Calculated properties

Ca4ZnCoSi4O14 (P-4) / r2SCAN+U shifted to the HSE06 gap / direct absorption edge (α = 1 μm⁻¹) 5.09 eV / computed E_onset − Eg 0.67 eV / direct absorption edge (α = 10 μm⁻¹) 6.67 eV / optical absorption coefficient for vertical transitions at a wavelength of 589 nm 0.00 per μm / ideal PCE at 0.5 μm absorber thickness (direct transitions only) 0.0 %
monoclinic O12PbU4 (C2/m) / r2SCAN+U shifted to the HSE06 gap / direct absorption edge (α = 1 μm⁻¹) 4.12 eV / computed E_onset − Eg 1.16 eV / direct absorption edge (α = 10 μm⁻¹) 4.42 eV / optical absorption coefficient for vertical transitions at a wavelength of 589 nm 0.00 per μm / ideal PCE at 0.5 μm absorber thickness (direct transitions only) 0.8 %
C11H15N3O4S (P-1) / r2SCAN+rVV10 shifted to the HSE06 gap / direct absorption edge (α = 1 μm⁻¹) 3.36 eV / computed E_onset − Eg 0.05 eV / direct absorption edge (α = 10 μm⁻¹) 3.43 eV / optical absorption coefficient for vertical transitions at a wavelength of 589 nm 0.00 per μm / ideal PCE at 0.5 μm absorber thickness (direct transitions only) 1.7 %
triclinic C18H18ClNOS (P-1) / r2SCAN+rVV10 shifted to the HSE06 gap / direct absorption edge (α = 1 μm⁻¹) 3.16 eV / computed E_onset − Eg 0.00 eV / direct absorption edge (α = 10 μm⁻¹) 3.35 eV / optical absorption coefficient for vertical transitions at a wavelength of 589 nm 0.00 per μm / ideal PCE at 0.5 μm absorber thickness (direct transitions only) 2.9 %
monoclinic Cs3DyNd2O6 (C2/m) / r2SCAN shifted to the HSE06 gap (remark: 4f levels left out) / direct absorption edge (α = 1 μm⁻¹) 4.06 eV / computed E_onset − Eg 0.10 eV / direct absorption edge (α = 10 μm⁻¹) 5.57 eV / optical absorption coefficient for vertical transitions at a wavelength of 589 nm 0.00 per μm / ideal PCE at 0.5 μm absorber thickness (direct transitions only) 0.0 %
orthorhombic Br8SnSr3 (C222) / r2SCAN+rVV10 shifted to the HSE06 gap / direct absorption edge (α = 1 μm⁻¹) 4.39 eV / computed E_onset − Eg 0.17 eV / direct absorption edge (α = 10 μm⁻¹) 4.41 eV / optical absorption coefficient for vertical transitions at a wavelength of 589 nm 0.00 per μm / ideal PCE at 0.5 μm absorber thickness (direct transitions only) 0.0 %
K3TbDy2O6 (C2/m) / r2SCAN shifted to the HSE06 gap (remark: 4f levels left out) / direct absorption edge (α = 1 μm⁻¹) 5.71 eV / computed E_onset − Eg 0.21 eV / direct absorption edge (α = 10 μm⁻¹) 5.84 eV / optical absorption coefficient for vertical transitions at a wavelength of 589 nm 0.00 per μm / ideal PCE at 0.5 μm absorber thickness (direct transitions only) 0.0 %
monoclinic K3Ni2O6Pa (C2/m) / r2SCAN+U shifted to the HSE06 gap / direct absorption edge (α = 1 μm⁻¹) 5.05 eV / computed E_onset − Eg 0.26 eV / direct absorption edge (α = 10 μm⁻¹) 5.76 eV / optical absorption coefficient for vertical transitions at a wavelength of 589 nm 0.00 per μm / ideal PCE at 0.5 μm absorber thickness (direct transitions only) 0.0 %
CaAgF4 (I41/a) / r2SCAN shifted to the HSE06 gap / direct absorption edge (α = 1 μm⁻¹) 3.10 eV / computed E_onset − Eg 0.07 eV / direct absorption edge (α = 10 μm⁻¹) 3.10 eV / optical absorption coefficient for vertical transitions at a wavelength of 589 nm 0.00 per μm / ideal PCE at 0.5 μm absorber thickness (direct transitions only) 1.4 %
tetragonal Cs4HfS4 (I-42m) / r2SCAN+rVV10 shifted to the HSE06 gap / direct absorption edge (α = 1 μm⁻¹) 4.07 eV / computed E_onset − Eg 0.03 eV / direct absorption edge (α = 10 μm⁻¹) 4.53 eV / optical absorption coefficient for vertical transitions at a wavelength of 589 nm 0.00 per μm / ideal PCE at 0.5 μm absorber thickness (direct transitions only) 0.0 %
tetragonal AcBaBrO2 (I4mm) / r2SCAN+rVV10 shifted to the HSE06 gap / direct absorption edge (α = 1 μm⁻¹) 4.48 eV / computed E_onset − Eg 0.25 eV / direct absorption edge (α = 10 μm⁻¹) 5.44 eV / optical absorption coefficient for vertical transitions at a wavelength of 589 nm 0.00 per μm / ideal PCE at 0.5 μm absorber thickness (direct transitions only) 0.0 %
tetragonal BiNaO8SeW (I-4) / r2SCAN shifted to the HSE06 gap+SOC / direct absorption edge (α = 1 μm⁻¹) 4.45 eV / computed E_onset − Eg 0.14 eV / direct absorption edge (α = 10 μm⁻¹) 4.48 eV / optical absorption coefficient for vertical transitions at a wavelength of 589 nm 0.00 per μm / ideal PCE at 0.5 μm absorber thickness (direct transitions only) 0.0 %
rhombohedral KO8S2V (R-3) / r2SCAN+U shifted to the HSE06 gap / direct absorption edge (α = 1 μm⁻¹) 3.53 eV / computed E_onset − Eg 0.17 eV / direct absorption edge (α = 10 μm⁻¹) 5.05 eV / optical absorption coefficient for vertical transitions at a wavelength of 589 nm 0.00 per μm / ideal PCE at 0.5 μm absorber thickness (direct transitions only) 0.8 %
monoclinic C15H14O6 (P2_1) / r2SCAN+rVV10 shifted to the HSE06 gap / direct absorption edge (α = 1 μm⁻¹) 4.87 eV / computed E_onset − Eg 0.05 eV / direct absorption edge (α = 10 μm⁻¹) 4.91 eV / optical absorption coefficient for vertical transitions at a wavelength of 589 nm 0.00 per μm / ideal PCE at 0.5 μm absorber thickness (direct transitions only) 0.0 %
monoclinic Cd3F6S2Sn (C2/m) / r2SCAN shifted to the HSE06 gap / direct absorption edge (α = 1 μm⁻¹) 3.32 eV / computed E_onset − Eg 0.31 eV / direct absorption edge (α = 10 μm⁻¹) 4.55 eV / optical absorption coefficient for vertical transitions at a wavelength of 589 nm 0.00 per μm / ideal PCE at 0.5 μm absorber thickness (direct transitions only) 2.0 %
monoclinic C11H8FN3O (Pc) / r2SCAN+rVV10 shifted to the HSE06 gap / direct absorption edge (α = 1 μm⁻¹) 3.22 eV / computed E_onset − Eg 0.19 eV / direct absorption edge (α = 10 μm⁻¹) 3.31 eV / optical absorption coefficient for vertical transitions at a wavelength of 589 nm 0.00 per μm / ideal PCE at 0.5 μm absorber thickness (direct transitions only) 2.5 %
CdCl2-type Cl2Co (R-3m) / r2SCAN+U+rVV10 shifted to the HSE06 gap / direct absorption edge (α = 1 μm⁻¹) 4.54 eV / computed E_onset − Eg 0.31 eV / direct absorption edge (α = 10 μm⁻¹) 5.26 eV / optical absorption coefficient for vertical transitions at a wavelength of 589 nm 0.00 per μm / ideal PCE at 0.5 μm absorber thickness (direct transitions only) 0.0 %
orthorhombic F5RbS (Pnma) / r2SCAN shifted to the HSE06 gap / direct absorption edge (α = 1 μm⁻¹) 6.66 eV / computed E_onset − Eg 0.10 eV / direct absorption edge (α = 10 μm⁻¹) 7.06 eV / optical absorption coefficient for vertical transitions at a wavelength of 589 nm 0.00 per μm / ideal PCE at 0.5 μm absorber thickness (direct transitions only) 0.0 %
monoclinic O4PaRb3 (P2/c) / r2SCAN shifted to the HSE06 gap / direct absorption edge (α = 1 μm⁻¹) 4.76 eV / computed E_onset − Eg 0.24 eV / direct absorption edge (α = 10 μm⁻¹) 5.23 eV / optical absorption coefficient for vertical transitions at a wavelength of 589 nm 0.00 per μm / ideal PCE at 0.5 μm absorber thickness (direct transitions only) 0.0 %
monoclinic Cl6NaTl3 (P2_1/c) / r2SCAN+rVV10 shifted to the HSE06 gap / direct absorption edge (α = 1 μm⁻¹) 3.01 eV / computed E_onset − Eg 0.27 eV / direct absorption edge (α = 10 μm⁻¹) 4.01 eV / optical absorption coefficient for vertical transitions at a wavelength of 589 nm 0.00 per μm / ideal PCE at 0.5 μm absorber thickness (direct transitions only) 4.3 %
monoclinic Ba3I3N (C2/m) / r2SCAN+rVV10 shifted to the HSE06 gap / direct absorption edge (α = 1 μm⁻¹) 3.12 eV / computed E_onset − Eg 0.38 eV / direct absorption edge (α = 10 μm⁻¹) 3.60 eV / optical absorption coefficient for vertical transitions at a wavelength of 589 nm 0.00 per μm / ideal PCE at 0.5 μm absorber thickness (direct transitions only) 3.5 %
triclinic C15H14N4O (P-1) / r2SCAN+rVV10 shifted to the HSE06 gap / direct absorption edge (α = 1 μm⁻¹) 4.48 eV / computed E_onset − Eg 0.03 eV / direct absorption edge (α = 10 μm⁻¹) 4.61 eV / optical absorption coefficient for vertical transitions at a wavelength of 589 nm 0.00 per μm / ideal PCE at 0.5 μm absorber thickness (direct transitions only) 0.0 %
tetragonal Cl4FGaK2 (P4/mmm) / r2SCAN+rVV10 shifted to the HSE06 gap / direct absorption edge (α = 1 μm⁻¹) 5.37 eV / computed E_onset − Eg 0.57 eV / direct absorption edge (α = 10 μm⁻¹) 6.95 eV / optical absorption coefficient for vertical transitions at a wavelength of 589 nm 0.00 per μm / ideal PCE at 0.5 μm absorber thickness (direct transitions only) 0.0 %
triclinic C7H7BBr2O4 (P-1) / r2SCAN+rVV10 shifted to the HSE06 gap / direct absorption edge (α = 1 μm⁻¹) 3.63 eV / computed E_onset − Eg 0.18 eV / direct absorption edge (α = 10 μm⁻¹) 3.82 eV / optical absorption coefficient for vertical transitions at a wavelength of 589 nm 0.00 per μm / ideal PCE at 0.5 μm absorber thickness (direct transitions only) 0.9 %
trigonal CoLa6S14Sn2 (P3) / r2SCAN shifted to the HSE06 gap / direct absorption edge (α = 1 μm⁻¹) 3.46 eV / computed E_onset − Eg 0.43 eV / direct absorption edge (α = 10 μm⁻¹) 4.34 eV / optical absorption coefficient for vertical transitions at a wavelength of 589 nm 0.00 per μm / ideal PCE at 0.5 μm absorber thickness (direct transitions only) 1.8 %
orthorhombic MgMoO4Sc (Imma) / r2SCAN+U shifted to the HSE06 gap / direct absorption edge (α = 1 μm⁻¹) 3.28 eV / computed E_onset − Eg 0.15 eV / direct absorption edge (α = 10 μm⁻¹) 3.63 eV / optical absorption coefficient for vertical transitions at a wavelength of 589 nm 0.00 per μm / ideal PCE at 0.5 μm absorber thickness (direct transitions only) 2.2 %
triclinic C14H16N4O3 (P-1) / r2SCAN+rVV10 shifted to the HSE06 gap / direct absorption edge (α = 1 μm⁻¹) 3.36 eV / computed E_onset − Eg 0.02 eV / direct absorption edge (α = 10 μm⁻¹) 3.92 eV / optical absorption coefficient for vertical transitions at a wavelength of 589 nm 0.00 per μm / ideal PCE at 0.5 μm absorber thickness (direct transitions only) 1.9 %
LiBaB9O15 (R3c) / r2SCAN shifted to the HSE06 gap / direct absorption edge (α = 1 μm⁻¹) 8.06 eV / computed E_onset − Eg 0.62 eV / direct absorption edge (α = 10 μm⁻¹) 8.94 eV / optical absorption coefficient for vertical transitions at a wavelength of 589 nm 0.00 per μm / ideal PCE at 0.5 μm absorber thickness (direct transitions only) 0.0 %
YNi2PaO6 (P21/c) / r2SCAN+U shifted to the HSE06 gap / direct absorption edge (α = 1 μm⁻¹) 4.32 eV / computed E_onset − Eg 0.10 eV / direct absorption edge (α = 10 μm⁻¹) 4.50 eV / optical absorption coefficient for vertical transitions at a wavelength of 589 nm 0.00 per μm / ideal PCE at 0.5 μm absorber thickness (direct transitions only) 0.0 %
orthorhombic Na2S5 (Pnma) / r2SCAN shifted to the HSE06 gap / direct absorption edge (α = 1 μm⁻¹) 2.91 eV / computed E_onset − Eg 0.11 eV / direct absorption edge (α = 10 μm⁻¹) 3.38 eV / optical absorption coefficient for vertical transitions at a wavelength of 589 nm 0.00 per μm / ideal PCE at 0.5 μm absorber thickness (direct transitions only) 5.8 %
Ce3CmZr4O14 (R-3m) / r2SCAN+U shifted to the HSE06 gap / direct absorption edge (α = 1 μm⁻¹) 3.43 eV / computed E_onset − Eg 0.35 eV / direct absorption edge (α = 10 μm⁻¹) 6.49 eV / optical absorption coefficient for vertical transitions at a wavelength of 589 nm 0.00 per μm / ideal PCE at 0.5 μm absorber thickness (direct transitions only) 1.5 %
Fr2ZnF4 (I4/mmm) / r2SCAN shifted to the HSE06 gap / direct absorption edge (α = 1 μm⁻¹) 7.18 eV / computed E_onset − Eg 0.79 eV / direct absorption edge (α = 10 μm⁻¹) 7.73 eV / optical absorption coefficient for vertical transitions at a wavelength of 589 nm 0.00 per μm / ideal PCE at 0.5 μm absorber thickness (direct transitions only) 0.0 %